DFT results

When the (101) surface of CeAu4Cd2 [I4/mmm] (ending in half a plane of Ce over Cd) is calculated with r2SCAN, the local magnetic moment of the topmost Ce atoms is 1.08 Bohr magnetons. When the (10-14) B2GeMnO6 surface [R-3] (top layer O, then O and B) is calculated with r2SCAN+U, the local magnetic moment of the topmost Mn atoms is 4.13 Bohr magnetons. We ran r2SCAN on the (0 0 1) AsCoNb surface [Pnma] (top layer Co, then As) and found that its local magnetic moment of the topmost Co atoms is 1.66 Bohr magnetons. We ran r2SCAN+U on the (100) surface of NiO [Fm-3m] (ending in NiO over NiO) and found that its local magnetic moment of the topmost Ni atoms is 1.65 Bohr magnetons. When the (1 1 0) C15 PuRh2 surface (top layer a half layer of Rh, then PuRh, Rh, PuRh, Rh, PuRh, Rh and PuRh) is calculated with r2SCAN, the local magnetic moment of the topmost Pu atoms is 4.73 Bohr magnetons. When the (0 1 0) Ag2F8NiRh surface [P2/m] (top layer a half layer of NiF2, then Ag) is calculated with r2SCAN, the local magnetic moment of the topmost Ni atoms is 1.63 Bohr magnetons. We ran r2SCAN+U on the (01-12) Ba3Mn2O9Pt surface [R-3m] (top layer a half layer of O, then Ba) and found that its local magnetic moment of the topmost Mn atoms is 2.40 Bohr magnetons. When the (31-1) surface of InVF4 [C2/c] (ending in F over F and F) is calculated with r2SCAN+U, the local magnetic moment of the topmost V atoms is 1.47 Bohr magnetons. When the (1 0 1) F6MgV surface [P-1] (top layer F, then 2 F) is calculated with r2SCAN+U, the local magnetic moment of the topmost V atoms is 0.75 Bohr magnetons. We ran r2SCAN+U on the (001) surface of KNa2FeO3 [Pnma] (ending in 2 Na over O) and found that its local magnetic moment of the topmost Fe atoms is 3.62 Bohr magnetons. When the (01-12) surface of GaCr(BO3)2 [R-3] (ending in half a plane of B2O2 over 2 O) is calculated with r2SCAN+U, the local magnetic moment of the topmost Cr atoms is 2.38 Bohr magnetons. We ran r2SCAN+U on the (110) surface of Ni3Sb4O6F6 [I-43m] (ending in half a plane of Ni2F2 over Sb) and found that its local magnetic moment of the topmost Ni atoms is 1.65 Bohr magnetons. When the (1 1 -2) CuNiO2 surface [C2/m] (top layer O, then CuNi) is calculated with r2SCAN+U, the local magnetic moment of the topmost Cu atoms is 0.52 Bohr magnetons and the local magnetic moment of the topmost Ni atoms is 1.64 Bohr magnetons. When the (1 0 0) schafarzikite-type MnO4Sb2 surface (top layer SbO2, then Sb) is calculated with r2SCAN+U, the local magnetic moment of the topmost Mn atoms is 4.08 Bohr magnetons. When the (0 0 1) perovskite O3TiY surface [Pnma] (top layer 2 O, then O) is calculated with r2SCAN, the local magnetic moment of the topmost Ti atoms is 0.42 Bohr magnetons. We ran r2SCAN+U on the (0 1 0) manganic phosphate surface [Pnma] (top layer O, then MnPO2) and found that its local magnetic moment of the topmost Mn atoms is 3.29 Bohr magnetons. We ran r2SCAN+U on the (1 0 0) surface of cavoite (CaO7V3) (top layer Ca, then 2 O, O and 2 V) and found that its local magnetic moment of the topmost V atoms is 0.71 Bohr magnetons. We ran r2SCAN on the (0 0 1) L10 PtV surface (top layer a half layer of Pt, then V) and found that its local magnetic moment of the topmost V atoms is 1.52 Bohr magnetons. We ran r2SCAN+U on the (0001) nickel trifluoride surface [R-3] (top layer a half layer of Ni, then 3 F) (remark: The electron affinity lies outside the usual range, so it may be wrong) and found that its local magnetic moment of the topmost Ni atoms is 1.72 Bohr magnetons. We ran r2SCAN on the (10-1) surface of YIrO4 [P21/c] (ending in 2 O over O) and found that its local magnetic moment of the topmost Ir atoms is 0.10 Bohr magnetons. We ran r2SCAN+U on the (0 0 1) Fe4Ni3O24P6 surface [P-1] (top layer a half layer of O, then FeO) and found that its local magnetic moment of the topmost Fe atoms is 3.78 Bohr magnetons and its local magnetic moment of the topmost Ni atoms is 1.70 Bohr magnetons. We ran r2SCAN on the (10-10) C14 Laves phase Fe2Ta surface (top layer a half layer of Fe, then 2 Fe and Ta2Fe) and found that its local magnetic moment of the topmost Fe atoms is 2.94 Bohr magnetons. When the (0001) MnO6PdTe surface [P-31c] (top layer a half layer of Mn, then 3 O) is calculated with r2SCAN+U, the local magnetic moment of the topmost Mn atoms is 3.97 Bohr magnetons. We ran r2SCAN+rVV10 on the (1 1 0) C10H8CoN2S2 surface [C2/c] (top layer H, then H, C, C, H, CoN, N, CH, C, S and C2S) and found that its local magnetic moment of the topmost Co atoms is 2.20 Bohr magnetons. When the (1 1 -1) BaCaCuO3 surface [C2/m] (top layer Ca, then 2 O) is calculated with r2SCAN, the local magnetic moment of the topmost Cu atoms is 0.29 Bohr magnetons. When the (100) surface of Ni2Pt [C2/m] (ending in half a plane of Ni over NiPt) is calculated with r2SCAN, the local magnetic moment of the topmost Ni atoms is 1.01 Bohr magnetons and the local magnetic moment of the topmost Pt atoms is 0.36 Bohr magnetons. When the (2 0 -1) FeRh2Se4 surface [C2/m] (top layer Se, then Rh, Se and Fe) is calculated with r2SCAN, the local magnetic moment of the topmost Fe atoms is 3.24 Bohr magnetons. When the (1 0 1) CaCoN surface [P42/mmc] (top layer a half layer of Co, then Ca) is calculated with r2SCAN, the local magnetic moment of the topmost Co atoms is 1.75 Bohr magnetons. We ran r2SCAN on the (0 0 1) CaCuO7P2 surface [P21/c] (top layer a half layer of O, then P, O, O, a half layer of O and Cu) and found that its local magnetic moment of the topmost Cu atoms is 0.58 Bohr magnetons. We ran r2SCAN+U on the (0 1 0) O8Sc2V3 surface [P-1] (top layer O, then O and ScV) and found that its local magnetic moment of the topmost V atoms is 0.67 Bohr magnetons. When the (0 0 1) La5O7Se6V3 surface [Pmmn] (top layer Se, then 2 La) is calculated with r2SCAN, the local magnetic moment of the topmost V atoms is 0.78 Bohr magnetons. When the (103) surface of Ba2Ag2CoO2Se2 [I4/mmm] (ending in half a plane of OSe2 over BaAg) is calculated with r2SCAN, the local magnetic moment of the topmost Co atoms is 2.19 Bohr magnetons.